First-principles data

[PET-MAD-S 1.6 (machine-learned potential)] Cd3Zn4S6Se [R3m]: heat of formation = -0.89 eV atom⁻¹
[hybrid DFT (HSE06)] Ni2CuAl4 [I4/mmm]: lowest ω_opt(Γ) (< 0 if imaginary) = 85.50 cm⁻¹